Calculated properties

## monoclinic ZrO$_{2}$ in P2$_{1}$/c, lead dopant on a zirconium site, spin state with total moment 1 μB for defect charge +1 and 0 μB for defect charge 0
HISS + one-dimensional multiphonon theory with HSE06 coupling results
remark: the host also self-traps holes; from an extrapolated curve; near or past the s-wave limit, so it only shows fast capture; such values missed their lab check badly, and real capture can be far faster
hole-capture cross section of the 0 charge state at room temperature, direct multiphonon process: 2.1e-14 cm²

## amorphous InGaO_x (In/Ga = 2/1), O atom (bonded to 3 In and 1 Ga at 1.95 to 2.22 Å), defect-free quenched configuration #7
HSE06 on r2SCAN geometries results
remark: such values missed their lab check; a learned potential made the glass
oxygen-17 quadrupolar coupling C_Q: -1.97 MHz

## an O vacancy near the interface of nitrided SiO2 on the polar faces of 4H-SiC, 0.6 Å into the amorphous SiO2 from interface 2, the C face, (000-1), of 4H-SiC against nitrided SiO2, total charge 0, reaction: Si-C + H2 → Si-H + H-C
HISS results
remark: one path at one site in one model; the reactants have a lower arrangement; not checked against measurements
E$_{a}$ (forward): 2.01 eV
energy difference between final and initial states, E$_{f}$ − E$_{i}$: -0.78 eV

## combined attack of HF and H$_{3}$O⁺ on a SiF$_{3}$-NHBH$_{2}$ cluster representing SiBN with Si–N bond rupture in aqueous medium, 3 additional explicit water molecules, 1 M preassociated etchant, associative pathway
ωB97M-V/C-PCM//B3LYP-D4 results
remark: this method missed its lab check
Gibbs free energy of the reactant complex relative to the separated reactants at 25 °C: 40.4 kJ mol⁻¹
Gibbs free energy of the first transition state (Si-F bond formation and H transfer) relative to the separated reactants at 25 °C: 64.5 kJ mol⁻¹
ΔG of the first intermediate (adduct) vs. separated reactants at 25 °C: 66.5 kJ mol⁻¹
G$_{rel}$ of the 2nd TS (H transfer, 25 °C, reference: reactants at infinite separation): 75.8 kJ mol⁻¹
Gibbs free energy of the second intermediate (adduct) relative to the separated reactants at 25 °C: 19.7 kJ mol⁻¹
ΔG of the product complex vs. separated reactants (25 °C): -11.2 kJ mol⁻¹

## amorphous InGaO_x (In/Ga = 1/2), In atom (bonded to 6 O; 3.98 Å from the defect) at interstitial H (charge -1; as a hydroxyl; nearest metals In at 2.5 Å, In at 2.5 Å, Ga at 2.5 Å, Ga at 2.6 Å and In at 2.6 Å)
HSE06 on r2SCAN geometries results
remark: such values missed their lab check, which had only other elements; a learned potential made the glass; metals trap two of the electrons, and in HSE06 such forms are almost never as stable as charge +1
C_Q(¹¹⁵In): 289 MHz

## In-Ga-Zn oxide (amorphous, 4:2:3 metal atomic ratio), In atom (bonded to 5 O; 2.83 Å from the defect) at interstitial H (charge -1; as a hydroxyl; nearest metals Zn at 2.4 Å, In at 2.7 Å, In at 2.8 Å, In at 2.8 Å and Ga at 3.4 Å)
r²SCAN results
remark: not checked against measurements; a learned potential made the glass; it may ionize in a larger cell; metals trap two of the electrons, and in HSE06 such forms are almost never as stable as charge +1; includes a lasting rearrangement of the glass; without the cell's charged background, about 0.2 eV higher per unit of positive charge; with the core hole its sign may differ
initial-state indium 1s core-electron binding energy minus its mean value in the film without defects: 0.32 eV
In 1s binding energy shift in the initial-state approximation, relative to the same atom without the defect: 0.07 eV

## GaAl$_{3}$P$_{4}$ (gallium aluminum phosphide) in P$\bar{4}$3m, zirconium dopant on an aluminum site, ordered alloy
DD-RSH-CAM results
distance between Zr and its nearest neighbor P in the 0 charge state: 2.53 Å
off-center distance of the Zr dopant, charge state 0: 0.02 Å

## reaction Co(EtCp)2* → Co(cyclo[C(CHCH3)CHCHCHCH])(EtCp)* + H* on Si-terminated CoSi2(111) precovered with 6.1 Co per nm², in-plane cell area 1.49 nm²
r2SCAN+rVV10//rev-vdW-DF2 results
remark: the same calculation in rev-vdW-DF2 missed its lab check on clean surfaces' barriers; may include the slab's own magnetism; it binds differently on the clean surface
E$_{TS}$(covered) − E$_{TS}$(clean), both relative to the gas phase: -0.84 eV

## Rh(Me-amd)(CO)$_{2}$(g) + N$_{2}$H$_{4}$(g) → Rh(NH$_{2}$NH)(CO)$_{2}$(g) + HMe-amd(g), HMe-amd: N,N'-dimethylacetamidine, Me-amd: N,N'-dimethylacetamidinate
PW6B95-D3(BJ)//ωB97X-D3(BJ) results
remark: the same calculation in ωB97M-V missed its lab check on transition metals' reaction enthalpies
H(products) − H(reactants) at 298 K: 35.0 kJ mol⁻¹

## monoclinic HfO2 in P21/c, La on Hf's site next to S on O's site, in its lowest form at each charge
DD-r2SCAN results
remark: not checked against measurements
relaxation volume in charge state +1 with the Fermi level at the valence band maximum: 18.8 Å^3
charge-state +1 relaxation volume, Fermi level pinned to the conduction band edge: 20.0 Å^3
biaxial strain coefficient of the formation energy ((001) plane, tensile strain positive) in charge state +1, Fermi energy at the valence-band maximum: -515 meV/%
strain derivative of the defect formation energy under uniaxial tension along [100], charge state +1, Fermi level at the VBM: -138 meV/%

## diamond(111), with one H on each top C atom, after replacing 9.1 H per nm² by F, removal of one surface atom as CF4(g), surface area of 0.88 nm² per cell
HSE06//r2SCAN+rVV10 results
remark: not checked against measurements; an upper bound
energy of removal at the most favourable site found, using surface ligands where any are needed: 8.56 eV

## Cr adatom on free-standing single-layer 1H-MoS$_{2}$ under 2% biaxial tensile strain, with one S vacancy in the top face and one in the bottom face as close as possible, as adsorbed, periodic sheet model with 79 atoms
HSE06+rVV10 on r2SCAN+rVV10 geometries results
E$_{HOMO}$ vs. vacuum level on the side with the atom: -5.80 eV
LUMO energy relative to the vacuum level on the atom's side: -4.60 eV

## amorphous InGaO_x (In/Ga = 1/1), O atom (bonded to 3 Ga at 1.88 to 1.94 Å), defect-free quenched configuration #5
HSE06 on r2SCAN geometries results
remark: such values missed their lab check; a learned potential made the glass
oxygen-17 quadrupolar coupling C_Q: 4.83 MHz

## Ge vacancy near the heterointerface of Si$_{0.5}$Ge$_{0.5}$ coherently grown on Si(001), in Si$_{0.5}$Ge$_{0.5}$, 2.1 Å from interface 1, bonded to 4 Si atoms
TASK results
remark: one site in one model; a nearby site is lower; a lower state of another sort isn't counted; the same calculation in HSE06 missed its lab check
E$_{t}$ − E$_{v}$ (0/-1), Si$_{0.5}$Ge$_{0.5}$: 0.26 eV

## amorphous In-Ga-Zn oxide (In:Ga:Zn = 5:1:6), In atom (with a share of the trapped electrons; neighbours O at 2.08, 2.20, 2.24 and 2.25 Å; nearest metal Zn at 2.71 Å; 2.08 Å from the defect) at an O vacancy (charge 0; the missing O was bonded to 3 In and 1 Zn; nearest metals Zn at 1.6 Å, In at 2.1 Å, In at 2.3 Å, In at 2.8 Å and In at 2.9 Å)
r²SCAN results
remark: such values missed their lab check, which had only other elements; a learned potential made the glass
C_Q(¹¹⁵In): -239 MHz
asymmetry parameter η of the electric field gradient tensor: 0.72

## single V adatom on clean InP(110)
PBEsol results
remark: the same calculation in r2SCAN+rVV10 missed its lab check on barriers; the adatom is metastable, as it's lower once it enters or rearranges the surface; it may sink or react before it hops; it lies within the top layers, so is no ordinary adatom; assumes that the spin changes freely along the path; functionals disagree on its spin
minimum activation energy for surface diffusion by hopping: 1.099 eV

## In-Ga-Zn oxide (amorphous, 4:1:1 metal atomic ratio), O atom (bonded to 1 In and 2 Ga; 3.75 Å from the defect) at interstitial H (charge -1; as H on metal; nearest metals Ga at 1.6 Å, Zn at 1.8 Å, In at 2.5 Å, Zn at 2.7 Å and Ga at 3.1 Å)
r²SCAN results
remark: not checked against measurements; a learned potential made the glass; usually not the lowest form at this charge; includes a lasting rearrangement of the glass; without the cell's charged background, about 0.2 eV higher per unit of positive charge; with the core hole its sign may differ
initial-state oxygen 1s core-electron binding energy minus its mean value in the film without defects: 0.31 eV
O 1s binding energy shift in the initial-state approximation, relative to the same atom without the defect: 0.06 eV

## HfZrO$_{4}$ (hafnium zirconium oxide) in Pc, antimony dopant on a hafnium site, polar orthorhombic phase, Hf and Zr in alternate (001) planes, charge 0, spin 1/2, about C1 symmetry, nucleus: Zr with 7 O at 2.05 to 2.31 Å, 3.6 Å from the atom with the most spin
HSE06 results
remark: this charge is never the stable one; the isotropic part is numerically unsure by about 3 MHz; the isotropic part lacks core polarization
A(⁹¹Zr) principal value (smallest in magnitude): 2.95 MHz
⁹¹Zr hyperfine interaction tensor eigenvalue of second-largest magnitude: 3.49 MHz
largest-magnitude principal value of the ⁹¹Zr hyperfine tensor: 3.94 MHz

## gas-phase ion-pair formation e⁻ + MoCl2(NMe2) → MoCl2⁻ + NMe2⁺ (rearranged) + e⁻
B2GP-PLYP-D3(BJ)//ωB97X-D3(BJ) results
remark: not checked against measurements
thermochemical onset at 0 K: 6.92 eV

## α-cristobalite SiO$_{2}$(101) surface with 4.9 single silanol groups per nm², band of the umbrella of CH3 bonded to C (one mode per cell) at the reacting site before the step O-Hf(NEtMe)(OH)2* + H2O → O-Hf(OH)3* + HNEtMe (earlier: Hf(NEtMe)4 binds at O-H and loses NEtMe as HNEtMe, then H2O replaces the grafted group's NEtMe with OH, releasing HNEtMe (twice)), in-plane cell area of 1.6 nm²
PBEsol results
remark: not checked against measurements
IR band intensity per simulation cell (electric field along the surface normal): 4.0 km/mol

## a 4-atom Bi cluster on 4H-SiC(0001), with one H on each top Si atom, lowest form found, unreacted with the surface
HSE06+D3(BJ)//r2SCAN+rVV10 results
remark: the same calculation in r2SCAN+rVV10 missed its lab check
E$_{b}$/n relative to isolated gas-phase atoms (positive = bound): 2.27 eV
splitting energy into 2-atom + 2-atom adsorbed clusters: 3.42 eV

## amorphous HfO$_{2}$ capacitor with Ti$_{3}$AlC(001) electrodes, O atom (bonded to 4 Hf at 2.03 to 2.81 Å; 3.4 Å from the defect's centre; 4.5 Å into the amorphous HfO2 from the electrode's outer plane) at N on O's site (1.6 Å into the amorphous HfO2 from the electrode's outer plane) in a stack
PBEsol ΔSCF on r2SCAN geometries results
remark: atoms' shifts narrowly missed their lab check; one small model of the interface; the stack's own moments are left out
O 1s chemical shift relative to the same atom in the absence of the defect: -0.10 eV
O 1s ΔBE, initial-state part (with defect minus without, same atom): -0.11 eV
final-state component of the O 1s CLS vs. the same atom in the defect-free cell: 0.01 eV

## amorphous TiSi2O6, one Kr atom
r2SCAN on r2SCAN+rVV10 geometries results
remark: not checked against measurements; a learned potential made the glass; in some cells counted from a lower form of the glass
ΔE$_{sol}$ (free gas → lowest-energy site, negative if exothermic, median over 5 cells): -0.02 eV

## gaseous Ir(CO)(PH3), name: carbonyl(phosphine)iridium
binary-encounter-Bethe (BEB) theory on G0W0 levels//ωB97X-D3(BJ) results
remark: not checked against measurements
electron-impact ionization rate constant (Maxwellian EEDF, T$_{e}$ = 2 eV): 1.3e-15 m³/s
electron-impact ionization rate constant (Maxwellian EEDF, T$_{e}$ = 3 eV): 7.3e-15 m³/s
electron-impact ionization rate constant (Maxwellian EEDF, T$_{e}$ = 5 eV): 3.4e-14 m³/s
electron-impact ionization rate constant (Maxwellian EEDF, T$_{e}$ = 10 eV): 1.4e-13 m³/s

## CH adsorbed on Si-terminated Mo$_{3}$Si(110) precovered with 11.8 N per nm², in-plane cell area 1.35 nm²
rev-vdW-DF2 results
remark: the surface itself rearranges; the layer rearranges into a higher form than its reference, and a lower one may exist; the layer has a lower arrangement that the search missed; may include a further rebuilding of the surface
nearest-neighbour C_ads–Si_surf distance: 1.83 Å
nearest-neighbour C_ads–Mo_surf distance: 2.32 Å
carbon–hydrogen bond length in the adsorbate: 1.10 Å

## MoO(CH$_{3}$)$_{3}$Cl + Al(CH$_{3}$)$_{3}$ → MoO(CH$_{3}$)$_{4}$ + Al(CH$_{3}$)$_{2}$Cl TS (ligand exchange, gas phase), singlet pathway
ωB97X-D3(BJ) results
r(Mo–Cl) for the bond being broken: 2.40 Å
breaking-bond Mo-Cl MBO: 0.75
r(Al–C) for the bond being broken: 1.99 Å
breaking-bond Al-C MBO: 0.94
length of the forming Mo–C bond: 3.05 Å
Mo–C Mayer bond order (forming bond): 0.15

## short-circuited Mo(110)/ZrO$_{2}$(001)/Mo(110) capacitor with a polar Pca2_1 film, 8 cation planes thick, bcc Mo strained to fit the film, abrupt single-domain model, polarization counted from cubic fluorite, with 1 O added for each outermost cation at its top interface, polarized away from the top interface
HSE06 band edges on the r2SCAN+rVV10 line-up results
remark: this method missed its lab check
n-type Schottky barrier with polarisation pointing away from the interface: 2.10 eV
electron Schottky barrier height with polarization pointing toward the interface: 1.79 eV
depth of the valence-band maximum below the electrode Fermi level (P away from the interface): 3.44 eV
hole barrier height for polarization directed toward the interface: 3.75 eV

## pristine surface of amorphous Al$_{2}$O$_{3}$, surface O atom (bonded to 2 Al, and to Zr of the adsorbate; 0.2 Å above the adsorbate-free surface's top heavy atom; one of 2 alike) beside intact adsorbed ZrCl4, areal coverage of 0.90 per square nanometer
r2SCAN ΔSCF on r2SCAN+rVV10 geometries results
remark: its lab check passed, but had no case like this; one small patch, and a learned potential made the glass; at best metastable, as a reacted form is lower
O 1s binding energy (referenced to the vacuum level of the adsorbate-free surface, calibrated to one measured line): 536.70 eV
O 1s CLS relative to the substrate component: -0.18 eV
initial-state contribution to the O 1s core-level shift relative to the substrate peak: 0.21 eV
final-state (screening) contribution to the O 1s binding energy shift from the substrate line: -0.39 eV

## V_O filled by one H in amorphous In-Si-O, In:Si = 5:1
HISS results
remark: a learned potential made the glass; not checked against measurements; some of its traps are shallow in r2SCAN, and may ionise in a larger cell; leaves out sites that trap nothing; at some sites another trap is over 1 eV lower
standard deviation of the (+1/-1) charge transition level over sites: 0.35 eV
site-to-site standard deviation of the +1/-1 thermodynamic transition level, allowing any energy-lowering hop in each charge state: 0.30 eV

## F_O in amorphous In-Ga oxide (In:Ga = 3:1), at an O position whose bonds measured 1.89 and 1.98 Å to Ga and 2.15 and 2.45 Å to In before the defect was created
r²SCAN results
remark: a learned potential made the glass; not checked against measurements; one site in one model; includes a lasting rearrangement of the glass
Fermi level, counted upwards from the conduction band minimum, at which the ion takes two electrons and parts into a neutral O vacancy and a distant ion (charge +1): 1.32 eV

## amorphous GaZnO_x (Ga/Zn = 1/2), O atom (bonded to 1 Ga and 3 Zn; 2.86 Å from the defect) at an O vacancy holding one H (charge +1; as H on metal; the missing O was bonded to 1 Ga and 3 Zn; nearest metals Ga at 1.8 Å, Zn at 2.0 Å, Zn at 2.3 Å, Zn at 3.1 Å and Ga at 3.4 Å)
r²SCAN results
remark: such values missed their lab check; a learned potential made the glass; includes a lasting rearrangement of the glass; the sign means little, as η is near 1
oxygen-17 quadrupolar coupling C_Q: 2.24 MHz
asymmetry parameter η of the electric field gradient tensor: 0.96

## zinc-blende GaP in F-43m, Hf on Ga's site, charge -1, spin 1, about C3v symmetry, nucleus: Ga with 4 P at 2.34 to 2.37 Å, 3.88 Å from the atom with the most spin, mean of 3 alike
HSE06 results
local spin population from Voronoi analysis: 0.022 electrons
N$_{s}$↑ − N$_{s}$↓ in the atom's PAW sphere: 0.014 electrons
l = 1 component of the spin population in the atom's PAW sphere: 0.008 electrons
integrated d spin density inside the atomic PAW sphere: 0.001 electrons